First-principles data

transition-state theory on optB88-vdW//r2SCAN+rVV10 predicts that the reaction O-H* + RuO4 → O-RuO3(OH)* at a full inhibitor layer of pivalic acid (bound by tBuCOOH + OH* → C5H9O2* + H2O; 2.8 per nm²) on amorphous SiO₂ surface with an OH density of 4.1 nm⁻² (1.45 nm² supercell, gas pressure 10 Pa) (remark: not checked against measurements; one patch of a glass that a learned potential made; the slab has a lower form; with estimated vibrations) has a base-10 logarithm of the unimolecular rate constant from the adsorbed state in s⁻¹ at 250 °C of -1.8.